Calculated properties

InGa3P4 [P3m1], -1.2% biaxial strain in the (10-10) plane
functional: PBEsol
strain energy: 3.290 meV per atom
mean in-plane normal stress in the tension-positive convention: -2.084 GPa